GGA-PBE run on GeSi2 (space group C2/m), (001) face, slab thickness 4.5 Å, H-passivated finished: electron affinity = 3.32 eV